DFT results

Formula, Case, Theory, Remark, Result
chlorine on an interstitial interface site of a NiGe(001) film on Ge(001), 1.03×10¹⁴ cm⁻², HSE06, another sort of site lies lower; the contact is strongly strained; an idealized interface; the same calculation in r2SCAN failed its lab check, segregation energy (from the interior of Ge) -2.49 eV; segregation energy (from the interior of NiGe) -3.65 eV; partition energy (inside NiGe less inside Ge) 1.16 eV
crystalline Nb3Al on amorphous HfO2 with 7 O/nm² between them, -, r2SCAN, a learned potential made the glass, work function of the parted electrode 4.953 eV; unrelaxed work of separation 3.200 J/m²
crystalline OsW on amorphous ZrO2 with 4.5 O/nm² between them, -, r2SCAN, a learned potential made the glass; this method failed its lab check, effective work function 4.401 eV
L12 NbIr3(111) deposited on hexagonal Sr(0001), -, r2SCAN+rVV10, -, work of separation 2.52 J/m²; shortest distance across 2.82 Å; contact potential 2.44 eV
P-6m2 LiPd(10-11) on Pnma SrV2O6(001), -, r2SCAN+rVV10, -, shortest distance across 1.78 Å; interface dipole -0.90 eV
crystalline Hf3TaC4 deposited on a-HfO2, -, r2SCAN, a learned potential made the glass; this method failed its lab check, effective work function 4.097 eV
cubic MgAu(110) deposited on cubic Y2O3(110), -, r2SCAN+rVV10, -, shortest distance across 1.94 Å; interface dipole 1.94 eV
a-B0.6Ti0.4O1.7 gate dielectric on GaAs, -, dielectric-dependent PBE0, a learned potential made the glass; this method failed its lab check, calculated insulator gap 6.527 eV
hexagonal PbI2(0001) [4H polytype] deposited on cubic GaP(111)B, -, r2SCAN+rVV10, -, work of separation 0.24 J/m²; shortest distance across 2.87 Å; interface dipole -0.84 eV
Bi(0001) on ZrN(001) (rock salt structure), -, r2SCAN+rVV10, -, work of separation 0.97 J/m²; work of adhesion (at most twice the metal's surface energy) 0.62 J/m²; contact angle 0 degrees
hexagonal Pt2B(0001) deposited on hexagonal CuAlO2(11-20), -, r2SCAN+rVV10, -, shortest distance across 2.52 Å; interface dipole 0.95 eV
Cmcm TaB(010) on Pnma SrZrO3(001), -, r2SCAN+rVV10, this method failed a lab check: work of separation, work of separation 2.91 J/m²
"junction between In0.1875Al0.3125Ga0.5P and Zn0.125Mg0.875S0.875Te0.125, (110) orientation, at the in-plane lattice constant of MgS", -, HSE06 + SOC, -, hole barrier from the first layer into the second 1.024 eV; calculated first layer's gap 2.079 eV; calculated second layer's gap 3.304 eV
cubic TiN(100) on orthorhombic Rh2S3(100), -, r2SCAN+rVV10 with HSE06 band edges, this method failed a lab check: a barrier's change between two metals on one substrate, electron barrier 0.49 eV; hole barrier 0.66 eV
hexagonal WC(10-10) deposited on tetragonal Co2B(101), -, r2SCAN+rVV10, -, work of separation 4.68 J/m²; shortest distance across 1.65 Å; contact potential 1.04 eV
In2Se3-down/In2Se3-up vdW heterojunction, -, r2SCAN+rVV10, "unreliable, as it has next to no gap", binding energy 12.09 meV/Å²; spacing 3.475 Å; interface dipole -0.197 eV